{"formula": "trigonal V₂Mn₃S₈", "sg": "#164", "xc": "PBE", "crystal density [g/cm³]": 4.00, "E_hull (compound itself excluded from the hull) [meV per atom]": 68, "cohesive energy per atom [eV atom⁻¹]": 4.31, "total density of states (TDOS) at EF [per eV per atom]": 0.59}
{"formula": "orthorhombic sodium manganese trichloride (NaMnCl₃)", "sg": "#62", "xc": "r2SCAN", "crystal density [g/cm³]": 2.82, "E_hull (compound itself excluded from the hull) [meV per atom]": 7, "cohesive energy per atom [eV atom⁻¹]": 3.45, "measured": "NaMnCl3 (ilmenite type, R-3): density = 2.62 g/cm³ (293 K, immersion in toluene)"}
{"formula": "CdI2-type nickel dioxide", "xc": "r2SCAN+U", "crystal density [g/cm³]": 4.89}
{"formula": "monoclinic NbAuI₆", "sg": "#15", "xc": "r2SCAN+rVV10", "crystal density [g/cm³]": 5.61, "E_hull (compound itself excluded from the hull) [meV per atom]": 37, "cohesive energy per atom [eV atom⁻¹]": 2.78}